At the r²SCAN+rVV10 level, reconstructed α-cristobalite SiO₂(101) bearing NH₂, after adsorption of 3.7 HF/nm² (1.63 nm² cell) (remark: from a provisional projection; the surface is metastable, as it has a lower form) shows an average ICOHP of the F-Si bonds for added F coordinated to 1 Si of -8.43 eV and a ⟨ICOBI⟩(F–Si), added F, CN_Si = 1 of 0.61.
According to PBEsol on HSE06 geometries, the Mg_Hf-N_O complex in HfO₂ (Pca2₁) (charge +2, spin 1/2, on the O site with 3 Hf at a mean 2.10 Å, about C1 symmetry, nucleus: Mg with 6 O at 1.93 to 2.36 Å and 1 N at 2.29 Å, part of the defect, 2.29 Å from the atom with the most spin) (remark: the electron may be partly the host's own) has a CQ(²⁵Mg) of 12.2 MHz and a Voronoi spin population of the atom of 0.007 electrons.